Computed values

Compound  Symmetry  System  Method  Result
C₇H₄Cl₂O  P2₁  -  rVV10  mean electron effective mass 3.13 electron masses
WPbO₄  P2₁3  on the lattice of WSnO4  AM05  hole mass (harmonic mean over directions) 4.275 m_e
Ag₂SnSe₂Te  Cmc2₁  -  GAM  volume 33 Å³ per atom
NbV₂CrN₄  Cmmm  -  GGA-PBEsol  density of states within about 0.2 eV of the Fermi level 0.815 states/eV per atom; spin polarisation near the Fermi level 6.26 %; largest spin moment on one atom 1.872 μB